DFT results

We ran DFT (PBEsol) on interstitial gold diffusion in theta-alumina (path: the lowest for long-range travel along one line, charge +1) (remark: not checked against measurements) and found that its E_mig is 0.38 eV.

When interstitial bromine diffusion in α-quartz germanium dioxide [P3₁21] (path: the lowest for long-range travel along one line, charge -1) is calculated with DFT (PBEsol) (remark: not checked against measurements), the E_mig is 0.23 eV.

We ran r2SCAN meta-GGA on Nb migration by the interstitial mechanism in TaC [Fm-3m] (remark: not checked against measurements) and found that its Em (3D) is 0.37 eV and its highest saddle-point energy along the Nb diffusion path relative to bulk Nb is 12.20 eV.

When Ni migration by the interstitial mechanism in NbN [P-6m2] is calculated with RPBE on r2SCAN geometries (remark: not checked against measurements), the migration barrier within the (001) plane is 3.61 eV, the upper limit on the migration energy for diffusion in all three dimensions is 3.78 eV and the highest saddle-point energy along the Ni diffusion path relative to bulk Ni is 9.36 eV.

We ran RPBE on r2SCAN geometries on vacancy-assisted iron migration in rhenium (Re) [P6₃/mmc] (Re-site substitutional–vacancy pair, vacancy also on the Re site) (remark: not checked against measurements) and found that its Em (3D) is 1.53 eV, its peak energy of the highest impurity–vacancy exchange step, measured from the most strongly bound impurity–vacancy pair is 1.41 eV and its impurity–vacancy binding energy (positive if attractive) is 0.05 eV.

When interstitial boron diffusion in sinoite (disilicon dinitride oxide) (path: the lowest for long-range travel along one line, charge +3) is calculated with HSE06 hybrid DFT (remark: not checked against measurements), the E_mig is 1.67 eV.

We ran HSE06 hybrid DFT on interstitial beryllium diffusion in zircon-type ZrSiO₄ (path: the lowest for long-range travel along one line, charge +2) (remark: not checked against measurements) and found that its E_mig is 0.36 eV, its migration volume (positive if pressure raises the barrier) is 0.7 Å³, its slope of migration energy vs. tensile biaxial strain in the (001) plane is -30 meV/%, its lowest (signed) strain coefficient of the migration energy among orientations, under uniaxial tension along [100] is -17 meV/% and its maximum strain derivative of the migration barrier over orientations, uniaxial stress along [100] (tensile strain positive) is -11 meV/%.

When vacancy-assisted rhenium migration in iridium monosilicide (IrSi) [Pnma] (Ir sublattice, paired with V_Ir, lattice parameters b < a < c) is calculated with PBEsol on r2SCAN geometries (remark: not checked against measurements; activation energies built on it missed their lab check), the energy barrier for migration parallel to [010] is 3.12 eV, the upper limit on the migration energy for diffusion in all three dimensions is 3.21 eV and the peak energy of the highest impurity–vacancy exchange step, measured from the most strongly bound impurity–vacancy pair is 3.12 eV.

We ran HSE06 hybrid DFT on interstitial silicon diffusion in cubic boron nitride (path: the lowest for long-range travel, charge 0) (remark: not checked against measurements) and found that its E_mig is 5.97 eV, its migration volume (positive if pressure raises the barrier) is 2.6 Å³, its dE_m/dε for in-plane biaxial strain, (001) plane (ε > 0 in tension, min. over orientations) is -145 meV/%, its maximum ∂Em/∂ε_biax over orientations, (001) plane, tensile strain positive is -82 meV/%, its lowest (signed) strain coefficient of the migration energy among orientations, under uniaxial tension along [110] is -499 meV/% and its maximum strain derivative of the migration barrier over orientations, uniaxial stress along [110] (tensile strain positive) is 352 meV/%.

When Re migration by the interstitial mechanism in TiSi [Pnma] (axes b < c < a) is calculated with RPBE on r2SCAN geometries (remark: not checked against measurements), the energy barrier for migration parallel to [010] is 1.14 eV, the Em (3D) is 1.60 eV, the highest saddle-point energy along the Re diffusion path relative to bulk Re is 5.88 eV, the ΔE (true interstitial − most stable form, on a host atom's site) is 0.20 eV and the interstitial migration energy Em along a path that never takes a substitutional site is 0.93 eV.

We ran optB86b-vdW on r2SCAN geometries on interstitial iron diffusion in zirconium carbide (ZrC) [Fm3̄m] (remark: not checked against measurements) and found that its Em (3D) is 0.78 eV and its highest saddle-point energy along the Fe diffusion path relative to bulk Fe is 6.20 eV.

We ran PBEsol on r2SCAN geometries on vacancy-assisted manganese migration in hafnium diboride (HfB₂) [P6/mmm] (Hf-site substitutional–vacancy pair, vacancy also on the Hf site) (remark: not checked against measurements; activation energies built on it missed their lab check) and found that its migration barrier within the (001) plane is 5.40 eV, its upper limit on the migration energy for diffusion in all three dimensions is 8.84 eV and its peak energy of the highest impurity–vacancy exchange step, measured from the most strongly bound impurity–vacancy pair is 2.68 eV.

When vacancy-assisted nickel migration in tantalum diboride (TaB₂) [P6/mmm] (Ta-site substitutional–vacancy pair, vacancy also on the Ta site) is calculated with optB86b-vdW on r2SCAN geometries (remark: not checked against measurements; activation energies built on it missed their lab check), the migration barrier within the (001) plane is 4.73 eV, the upper limit on the migration energy for diffusion in all three dimensions is 7.50 eV and the peak energy of the highest impurity–vacancy exchange step, measured from the most strongly bound impurity–vacancy pair is 4.73 eV.

When interstitial silver diffusion in zirconium diboride (ZrB₂) [P6/mmm] is calculated with r2SCAN meta-GGA (remark: not checked against measurements; a lower path may be missing), the migration barrier within the (001) plane is 3.94 eV, the upper limit on the migration energy for diffusion in all three dimensions is 4.15 eV and the interstitial migration energy Em along a path that never takes a substitutional site is 0.17 eV.

When diffusion of the interstitial N along the Σ9 (221)[1-10] symmetric tilt grain boundary in CsCl-type NiAl is calculated with r2SCAN meta-GGA (remark: not checked against measurements), the barrier height for diffusive migration along [11̄0] is 0.75 eV, the barrier height for diffusive migration along [114̄] is 1.57 eV, the migration barrier along the easiest direction, referenced to bulk is 0.21 eV and the migration barrier in the easiest direction minus the bulk's, plus the segregation energy is -1.13 eV.

When interstitial indium diffusion in niobium diboride (NbB₂) [P6/mmm] is calculated with optB86b-vdW on r2SCAN geometries (remark: not checked against measurements), the migration barrier within the (001) plane is 2.45 eV, the upper limit on the migration energy for diffusion in all three dimensions is 4.52 eV, the highest saddle-point energy along the In diffusion path relative to bulk In is 14.39 eV, the ΔE (true interstitial − most stable form, on a host atom's site) is 1.88 eV and the interstitial migration energy Em along a path that never takes a substitutional site is 2.63 eV.

When interstitial tin diffusion in C-type yttrium oxide (path: the lowest for long-range travel, charge +4) is calculated with r2SCAN meta-GGA (remark: not checked against measurements), the E_mig is 1.78 eV, the migration volume (positive if pressure raises the barrier) is 7.9 Å³, the dE_m/dε for in-plane biaxial strain, (001) plane (ε > 0 in tension, min. over orientations) is -307 meV/%, the maximum ∂Em/∂ε_biax over orientations, (001) plane, tensile strain positive is 75 meV/%, the lowest (signed) strain coefficient of the migration energy among orientations, under uniaxial tension along [110] is -222 meV/% and the maximum strain derivative of the migration barrier over orientations, uniaxial stress along [110] (tensile strain positive) is 125 meV/%.

We ran RPBE on r2SCAN geometries on Rh migration by the vacancy mechanism in WC [P-6m2] (on W's site, paired with a vacancy of W) (remark: not checked against measurements; activation energies built on it missed their lab check) and found that its migration barrier within the (001) plane is 3.84 eV, its upper limit on the migration energy for diffusion in all three dimensions is 4.15 eV and its peak energy of the highest impurity–vacancy exchange step, measured from the most strongly bound impurity–vacancy pair is 3.53 eV.

We ran r2SCAN meta-GGA on vacancy-assisted bismuth migration in molybdenum disilicide (MoSi₂) [I4/mmm] (Si-site substitutional–vacancy pair, vacancy also on the Si site) (remark: not checked against measurements; activation energies built on it missed their lab check) and found that its migration barrier within the (001) plane is 1.10 eV, its upper limit on the migration energy for diffusion in all three dimensions is 2.15 eV and its peak energy of the highest impurity–vacancy exchange step, measured from the most strongly bound impurity–vacancy pair is 0.49 eV.

When vacancy-assisted rhenium migration in tantalum disilicide (TaSi₂) [P6₂22] (Ta-site substitutional–vacancy pair, vacancy also on the Ta site) is calculated with optB86b-vdW on r2SCAN geometries (remark: not checked against measurements; an upper bound; activation energies built on it missed their lab check), the energy barrier for migration parallel to [001] is 5.62 eV, the upper limit on the migration energy for diffusion in all three dimensions is 5.81 eV and the peak energy of the highest impurity–vacancy exchange step, measured from the most strongly bound impurity–vacancy pair is 5.37 eV.

We ran HSE06 hybrid DFT on Mn migration by the interstitial mechanism in zinc-blende ZnS [F-43m] (path: the lowest for long-range travel, charge +2) (remark: not checked against measurements) and found that its E_mig is 0.84 eV, its migration volume (positive if pressure raises the barrier) is 1.3 Å³, its slope of migration energy vs. tensile biaxial strain in the (001) plane is -5 meV/%, its lowest (signed) strain coefficient of the migration energy among orientations, under uniaxial tension along [110] is -15 meV/% and its maximum strain derivative of the migration barrier over orientations, uniaxial stress along [110] (tensile strain positive) is 10 meV/%.

We ran RPBE on r2SCAN geometries on vacancy-assisted yttrium migration in Al₃Ru₂ [I4/mmm] (Al-site substitutional–vacancy pair, vacancy also on the Al site) (remark: not checked against measurements; an upper bound; activation energies built on it missed their lab check) and found that its migration barrier within the (001) plane is 1.58 eV, its upper limit on the migration energy for diffusion in all three dimensions is 3.54 eV and its peak energy of the highest impurity–vacancy exchange step, measured from the most strongly bound impurity–vacancy pair is 0.32 eV.

When vacancy-assisted beryllium migration in osmium (Os) [P6₃/mmc] (Os-site substitutional–vacancy pair, vacancy also on the Os site) is calculated with PBEsol on r2SCAN geometries (remark: not checked against measurements), the Em (3D) is 2.48 eV, the peak energy of the highest impurity–vacancy exchange step, measured from the most strongly bound impurity–vacancy pair is 0.55 eV and the impurity–vacancy binding energy (positive if attractive) is 0.28 eV.

When vacancy-assisted antimony migration in platinum dialuminide (PtAl₂) [Fm3̄m] (Al-site substitutional–vacancy pair, vacancy also on the Al site) is calculated with r2SCAN meta-GGA (remark: not checked against measurements; activation energies built on it missed their lab check), the Em (3D) is 1.44 eV and the peak energy of the highest impurity–vacancy exchange step, measured from the most strongly bound impurity–vacancy pair is 1.44 eV.

When vacancy-assisted iron migration in hafnium carbide (HfC) [Fm3̄m] (Hf-site substitutional–vacancy pair, vacancy also on the Hf site) is calculated with RPBE on r2SCAN geometries (remark: not checked against measurements; a lower path may be missing; activation energies built on it missed their lab check), the Em (3D) is 3.99 eV and the peak energy of the highest impurity–vacancy exchange step, measured from the most strongly bound impurity–vacancy pair is 3.99 eV.

We ran PBEsol on r2SCAN geometries on K migration by the vacancy mechanism in Ta2N [P-31m] (on Ta's site, paired with a vacancy of Ta) (remark: not checked against measurements; activation energies built on it missed their lab check) and found that its migration barrier within the (001) plane is 5.07 eV, its upper limit on the migration energy for diffusion in all three dimensions is 5.34 eV and its peak energy of the highest impurity–vacancy exchange step, measured from the most strongly bound impurity–vacancy pair is 4.48 eV.

When diffusion of the W vacancy along the (112)[1-10] symmetric tilt grain boundary in C11b WSi2 is calculated with RPBE (remark: not checked against measurements; may depend on the cell's width), the barrier height for diffusive migration along [111̄] is 3.52 eV, the migration barrier along the easiest direction, referenced to bulk is -2.23 eV and the migration barrier in the easiest direction minus the bulk's, plus the segregation energy is -2.97 eV.

We ran RPBE on r2SCAN geometries on vacancy-assisted platinum migration in titanium diboride (TiB₂) [P6/mmm] (Ti-site substitutional–vacancy pair, vacancy also on the Ti site) (remark: not checked against measurements; activation energies built on it missed their lab check) and found that its migration barrier within the (001) plane is 5.06 eV, its upper limit on the migration energy for diffusion in all three dimensions is 8.50 eV and its peak energy of the highest impurity–vacancy exchange step, measured from the most strongly bound impurity–vacancy pair is 2.12 eV.

When vacancy-assisted bismuth migration in dinickel silicide (Ni₂Si) [Pnma] (Bi_Ni + V_Ni start, lowest-energy pair with Bi on the Si site, axes b < a < c) is calculated with optB86b-vdW on r2SCAN geometries (remark: not checked against measurements; an upper bound; activation energies built on it missed their lab check), the energy barrier for migration parallel to [010] is 1.91 eV, the upper limit on the migration energy for diffusion in all three dimensions is 2.08 eV and the peak energy of the highest impurity–vacancy exchange step, measured from the most strongly bound impurity–vacancy pair is 1.10 eV.

When vacancy-assisted scandium migration in zirconium (Zr) [P6₃/mmc] (Zr-site substitutional–vacancy pair, vacancy also on the Zr site) is calculated with r2SCAN meta-GGA (remark: not checked against measurements), the migration barrier within the (001) plane is 0.75 eV, the upper limit on the migration energy for diffusion in all three dimensions is 0.76 eV, the peak energy of the highest impurity–vacancy exchange step, measured from the most strongly bound impurity–vacancy pair is 0.75 eV and the impurity–vacancy binding energy (positive if attractive) is -0.01 eV.

When interstitial rhenium diffusion in dimolybdenum nitride (Mo₂N) [I4₁/amd] is calculated with RPBE on r2SCAN geometries (remark: not checked against measurements; the host's order may not be its lowest; the perfect host can distort, which makes this less sure; a lower, disordered structure isn't counted), the Em (3D) is 0.60 eV and the highest saddle-point energy along the Re diffusion path relative to bulk Re is 6.97 eV.

When interstitial ruthenium diffusion in rhodium silicide (RhSi) [Pnma] (lattice parameters b < a < c) is calculated with PBEsol on r2SCAN geometries (remark: not checked against measurements), the energy barrier for migration parallel to [010] is 1.32 eV, the migration barrier within the (001) plane is 2.58 eV, the Em (3D) is 2.62 eV, the highest saddle-point energy along the Ru diffusion path relative to bulk Ru is 4.51 eV, the ΔE (true interstitial − most stable form, on a host atom's site) is 0.36 eV and the interstitial migration energy Em along a path that never takes a substitutional site is 2.01 eV.